{"compound": "C3 Cr2 Nb2", "space_group": "Cmcm, #63", "method": "r2SCAN", "site magnetic moment (max.) [μB]": 1.64, "net magnetization [T]": 0.00, "magnitude of the spin polarisation of the Fermi-level density of states [%]": 0.00, "energy by which FM order is favored over the best competing order [meV per magnetic atom]": -103}